DFT results

r²SCAN run on Y2Co2O7 (space group Fd-3m, cubic) finished: largest atomic magnetic moment = 0.94 μ_B, volume magnetization μ_0M = 0.00 T, lowest energy among non-FM spin configurations, referenced to FM = -9 meV per magnetic atom
r²SCAN run on ordered LiCd0.5Zn0.5P (space group R3m, rhombohedral) finished: magnetic moment = 0.00 μB per atom
r²SCAN run on Ti5Si2C3 (space group R-3m, rhombohedral) finished: V/N = 12.3 Å^3/atom
r²SCAN+rVV10 run on Ca(SCN)2 (space group C2/c, monoclinic) finished: magnetic moment = 0.00 μB per atom
HSE06 run on Cu2MgSiTe3S (space group Cm, monoclinic) finished: calculated lowest direct bandgap = 1.75 eV, calculated SOC-corrected band gap = 1.60 eV
r²SCAN run on Sc3AsN (space group Cmcm, orthorhombic) finished: magnetic moment = 0.00 μB per atom
r²SCAN run on ZnBe3O4 (space group I-42m) finished: E_f = -2.56 eV per atom
r²SCAN+rVV10 run on antiperovskite La3PbC finished: rigidity modulus = 44 GPa, Young's modulus = 107 GPa
r²SCAN run on Ca8Zr3OsO16 (space group C2/m, monoclinic) finished: V/N = 13.0 Å^3/atom
r²SCAN run on Ni2AlSi (space group P21, monoclinic) finished: incompressibility = 191 GPa
HSE06 run on LiNiNbO4 (space group P4322, tetragonal) finished: E_f = -2.30 eV per atom
r²SCAN+rVV10 run on Pb2Bi2S5 (space group Pnma, orthorhombic) finished: magnetic moment = 0.00 μB per atom